HSE12 predicts that a neutral O self-interstitial (O$_{\mathrm{i}}$) in monoclinic sodium germanate (No. 8) (36-atom supercell) has a computed widest band gap in the vicinity of the Fermi level of 4.696 eV and a computed E$_{gap}$ (HOMO-LUMO) of 4.696 eV. DFT-HSE06 gives substitutional P on the O site (P$_{\mathrm{O}}$) (site 3 of 4) in hexagonal yttrium indium oxide (No. 185) (on 1 of 18 sublattice sites) a lattice constant a of 6.346 Å, a unit-cell parameter c of 12.60 Å, an avg. dopant–NN distance (4 neighbors) of 2.649 Å and a change in average atomic volume of 4.506 %. DFT-HSE06 predicts that the (010) surface of BaPt2AsSb (P21/m) (6.9 Å film) (remark: doubtful: the cell's symmetry or starting geometry may have kept it from a lower structure) has a work function φ of 3.6 eV. DFT-PBEsol gives orthorhombic Ti$_4$VAl (No. 38) (remark: doubtful: the cell and its end members may not have kept one structure) a formation energy referenced to the Cmmm phases of V$_5$Al and Ti$_5$Al of 41.19 meV atom⁻¹. DFT-PBEsol predicts that substitutional Bi on the Te site (Bi$_{\mathrm{Te}}$) in trigonal HgZn$_3$Se$_3$Te (No. 156) (on 1 of 4 sublattice sites) (remark: doubtful: the moment doesn't fit the electron count, so bands are partly filled on this k-mesh) has a total magnetic moment per cell of 0.667 μ_B and a maximum site-projected spin moment of 0.121 μ_B. r2SCAN+SOC gives Ba2SnBiO6 (Fm-3m) an electronic density of states near the Fermi level (within about 0.4 eV) of 0.102 states/eV per atom. PET-OMAD-S (machine-learned potential) predicts that orthorhombic Al$_5$PAsSb$_3$ (No. 44) has an atomic volume of 26 Å^3/atom. DFT-PBEsol gives the (10$\bar{1}$0) surface of trigonal Co$_2$Ag (No. 164) (6.8 Å slab) a work function φ of 4.8 eV. DFT-r2SCAN gives a slab cut parallel to the (010) plane of Nb$_3$Pd (around 9 Å thick, {110} surface in the parent cubic setting) a work function φ of 4.4 eV. DFT (LDA) gives Pt4S3Se5 (Pm) (remark: doubtful: it includes the strain energy of another functional's geometry) a ΔE$_f$ of -0.4 eV/atom. WC gives half-Heusler HoAuPb an electronic density of states near the Fermi level (within about 0.2 eV) of 6.166 states/eV per atom, a mean Fermi velocity ⟨v$_F$⟩ of 0.351 10⁵ m/s, a spin polarisation in the vicinity of the Fermi level of -95.30 % and a maximum site-projected spin moment of 3.599 μ_B. DFT-r2SCAN gives tetragonal TiAgCuAl$_9$ (No. 99) an electronic density of states near the Fermi level (within about 0.4 eV) of 0.388 states/eV per atom. DFT-r2SCAN predicts that a neutral Pt antisite on the Ru site (Pt$_{\mathrm{Ru}}$) in tetragonal RuPt$_4$Pd (No. 123) (54-atom supercell) has an average nearest-neighbor outward relaxation at the defect site of 0.036 Å and a largest displacement of a host atom of 0.083 Å. DFT-PBEsol gives the (010) surface of Na2AuCoO4 (Amm2) (7.2 Å film) (remark: not the ground state) a net magnetic moment μ of 0.2 Bohr magnetons per atom. DFT-r2SCAN predicts that the (11$\bar{2}$0) surface of rhombohedral CsRbAuCl (No. 160) (9.6 Å slab) has a specific surface energy of 0.2 J/m2. DFT-r2SCAN predicts that substitutional Ca on the Mg site (Ca$_{\mathrm{Mg}}$) (site 3 of 3) in tetragonal Mg$_9$In$_4$ (No. 87) (on 1 of 27 sublattice sites) has an electronic density of states near the Fermi level (within about 0.4 eV) of 0.372 states/eV per atom. DFT-PBEsol gives orthorhombic ZrCoNi$_5$Si$_6$ (No. 35) a density of 6.529 g cm⁻³, a mean nearest-neighbour distance of 2.362 Å, a lattice constant a of 4.886 Å, a unit-cell parameter b of 8.469 Å, a unit-cell parameter c of 7.524 Å and an average bond length from Co to its 10 closest atoms of 2.421 Å. MS-PBEl predicts that tetragonal Li$_2$RaSnSe$_4$ (No. 121) has a ΔE$_f$ of -1.2 eV/atom. WC predicts that Cs2NaScH6 (Fm-3m) has a C44 of 19.44 GPa, a ν (Hill average) of 0.204, a polycrystalline longitudinal sound velocity of 3.549 km s⁻¹, a polycrystalline transverse sound velocity of 2.164 km s⁻¹ and a Debye temperature Θ$_D$ from the average sound velocity of 273.9 K. SCAN+rVV10 predicts that MgLaSb2 (P4/nmm) has an electronic density of states near the Fermi level (within about 0.4 eV) of 0.426 states/eV per atom. BEEF-vdW predicts that a neutral Ru antisite on the P site (Ru$_{\mathrm{P}}$) in trigonal Sc$_6$RuP$_2$ (No. 157) (27-atom supercell) has an electronic density of states near the Fermi level (within about 0.4 eV) of 1.012 states/eV per atom. DFT-PBEsol gives a neutral Sc self-interstitial (Sc$_{\mathrm{i}}$) in tetragonal Sc$_8$InS$_4$ (No. 87) (vs. pure elements, 26 atoms/cell) a defect formation enthalpy ΔH$_f$ of 2.6 eV. DFT-r2SCAN gives substitutional Nb on the Ga site (Nb$_{\mathrm{Ga}}$) in TlSe-type InGaTe$_2$ (No. 140) (on 1 of 8 sublattice sites) a lattice constant a of 8.545 Å, a unit-cell parameter c of 6.828 Å, an avg. dopant–NN distance (4 neighbors) of 2.739 Å and a change in average atomic volume of 0.656 %. DFT-r2SCAN predicts that the (001) surface of tetragonal Rb$_2$CdCl$_2$Br$_2$ (No. 139) (8.4 Å slab) has an electron affinity (EA) of 2.7 eV. DFT-PBEsol gives a neutral Cr-on-Sn antisite in ZnCr2SnO6 (R3) (40-atom cell, from the pure elements) a defect formation enthalpy ΔH$_f$ of -0.8 eV. DFT (LDA) gives substitutional Cu on the Pd site (Cu$_{\mathrm{Pd}}$) in cubic YPdZn$_4$ (No. 216) (on 1 of 4 sublattice sites) an electronic density of states near the Fermi level (within about 0.4 eV) of 0.500 states/eV per atom. vdW-DF-C09 predicts that the (10$\bar{1}$1) surface of rhombohedral iridium (No. 166) (11.7 Å slab) has a work function φ of 5.5 eV. In the lab, Ir (phase not stated) shows a work function of 5.4 eV (value at 0 K, vacuum thermionic emission). BEEF-vdW gives a neutral Sn vacancy (V$_{\mathrm{Sn}}$) (site 2 of 2) in trigonal TiSn$_2$PtSe$_8$ (No. 156) (vs. pure elements, 36 atoms/cell) (remark: doubtful: it includes the strain energy of another functional's geometry) a defect formation enthalpy ΔH$_f$ of 3.4 eV. DFT-PBEsol predicts that the (001) surface of orthorhombic Hf$_3$TiIn (No. 63) (4.4 Å slab) has a computed E$_g$ of 0.0 eV. DFT-PBEsol predicts that the (110) surface of cubic WMo$_3$ (No. 225) (4.4 Å slab) has a computed E$_g$ of 0.0 eV. vdW-DF-cx gives the (100) surface of orthorhombic VCo$_5$ (No. 65) (8.7 Å slab) (remark: doubtful) a work function φ of 4.5 eV. r2SCAN+rVV10 gives the (010) surface of monoclinic sodium nickel oxide (No. 14) (9.0 Å slab) a net magnetic moment μ of 0.2 Bohr magnetons per atom.